DFT results

Ta5N6 [P6_3/mcm, hexagonal] | DFT-r2SCAN | elastic constant C11: 553 GPa | elastic constant C12: 202 GPa | elastic constant C13: 175 GPa | elastic constant C33: 569 GPa | elastic constant C44: 172 GPa
La12Cu5Sn [Immm] | DFT-r2SCAN | plasma frequency: 1.83 eV | square root of the mean-square Fermi velocity: 2.02 ×10⁵ m/s | ρ0 × λ: 32.3 ×10⁻¹⁶ Ω m² | ħω_p,min: 1.77 eV | largest intraband plasma frequency: 1.91 eV | ρ × λ (best axis): 31.3 ×10⁻¹⁶ Ω m²
BaTeF6 [P2_1/c, monoclinic] | r²SCAN + spin-orbit coupling | valence-band spin-splitting energy: 0.00 meV | valence-band linear Rashba/Dresselhaus spin-splitting coefficient: 0.00 eV Å | spin splitting ΔCB: 0.00 meV | conduction-band spin-splitting coefficient α: 0.00 eV Å
ZrTa6Sn6 [P6/mmm] | DFT-r2SCAN | Bader volume averaged over Zr sites: 17.4 Å^3 | Bader volume averaged over Ta sites: 17.5 Å^3 | Bader volume averaged over Sn sites: 24.6 Å^3
Ag3PSe4 [I-42m, tetragonal] | r²SCAN+rVV10 | avg. Bader charge (Ag): 0.35 e | avg. Bader charge (P): 0.54 e | avg. Bader charge (Se): -0.39 e
YPt2Zn9 [I41/amd] | DFT-r2SCAN | resistivity–mean free path product along the worst axis: 23.5 ×10⁻¹⁶ Ω m²
AuCu6 [R-3m, rhombohedral] | DFT-r2SCAN | perceptual lightness L*: 87 | CIE 1976 a* coordinate: 1 | b* value: 7 | chroma in the CIE L*a*b* colour space: 7
AgCsF5 [Immm, orthorhombic] | DFT-r2SCAN | largest spin magnetic moment in an atom-centered sphere: 0.11 μB
Pt2Y3 [P4/mbm, tetragonal] | DFT-r2SCAN | nearest-neighbour bond length d(Y–Pt): 2.97 Å
AuAg6Ba12 [R-3, rhombohedral] | DFT-r2SCAN | n(Ba 5p) per atom summed over filled states: 6.0 | centroid of the occupied Ba 5p PDOS (EF = 0): -14.76 eV | n(Ag 4d) per atom summed over filled states: 9.9 | centroid of the occupied Ag 4d PDOS (EF = 0): -5.13 eV | n(Au 5d) per atom summed over filled states: 9.8 | centroid of the occupied Au 5d PDOS (EF = 0): -5.15 eV
cristobalite-type boron arsenate [I-4, tetragonal] | GW (G₀W₀@r²SCAN) | theoretical energy gap: 8.30 eV
Sn2Ba3P4 [C2/c, monoclinic] | DFT-r2SCAN | r2SCAN band gap without spin-orbit coupling: 0.16 eV
CrMo4 [I4/m, tetragonal] | DFT-r2SCAN | G: 119 GPa | tensile modulus: 303 GPa | Poisson's ratio σ: 0.28 | volumetric mass density: 9.64 g/cm^3 | bulk modulus (K): 225 GPa | universal anisotropy index A^U: 0.36
Al2Ga2Hf3 [Immm, orthorhombic] | DFT-r2SCAN | V/N: 17.9 Å³ per atom
C4H8Cl2GeO2 [C2/c, monoclinic] | r²SCAN+rVV10 | hole mass along an axis tilted 18° from [10−1]: 1.5 mₑ | hole mass along an axis tilted 11° from [101]: 1.8 mₑ | hole effective mass along [010]: 8.1 mₑ
Au2SrBa4 [Ima2, orthorhombic] | DFT-r2SCAN | Bader volume averaged over Ba sites: 45.8 Å^3 | Bader volume averaged over Sr sites: 54.5 Å^3 | Bader volume averaged over Au sites: 51.6 Å^3
AmCl5 [P-1, triclinic] | r²SCAN+rVV10 | electron effective mass along a direction 23° from [011]: 1.9 mₑ | electron effective mass along a direction 10° from [01−1]: 3.8 mₑ | mn* at 12° to the bc-plane normal: 4.7 mₑ
PtLa8Se4S3 [R-3m, rhombohedral] | r²SCAN+rVV10 | position of the reflectivity dip: 500 nm | dip reflectance: 15 %
BaNiF5 [Immm] | r²SCAN+U | average on-site plus induced spin moment μs per Ni: 1 μB
PtCo3 [Pmmm, orthorhombic] | DFT-r2SCAN | V/N: 12.1 Å³ per atom
NbSmNaKO5 [P4/nmm, tetragonal] | r²SCAN shifted to the HSE06 gap | index of refraction at 589 nm for light polarized perpendicular to the c-axis: 1.91 | n (E ∥ c, λ = 589 nm): 1.89
yttrium carbodiimide (Y2(CN2)3) [C2/m, monoclinic] | GW (G₀W₀@r²SCAN) | theoretical energy gap: 4.34 eV
Cs3V4O8(TeO3)2Cl [Pnnm] | r²SCAN+U | theoretical energy gap: 2.07 eV
ZnRh2Ni [I-4m2, tetragonal] | DFT-r2SCAN | optical absorption per unit volume of a small spherical particle in water between 400 and 700 nm: 10 μm²/μm³ | optical absorption per unit volume of a small spherical particle in water between 700 and 1350 nm: 2.8 μm²/μm³